an Al2=O• dangling bond near the a-Al₂O₃/1L MoS₂ interface (1.6 Å into the amorphous Al2O3 from interface 1, total charge 0, reaction: O-H + H′2 → O-H′ + HH′) was studied in r2SCAN+rVV10 + harmonic transition-state theory (remark: one path at one site in one model; an end point may not be fully relaxed; more than one step, with one saddle converged; only H's modes are counted; no tunnelling; not checked against measurements), where its H/D KIE for the reverse step at 125 °C equals 3.6 and its H/D KIE for the reverse step at 400 °C equals 2.4.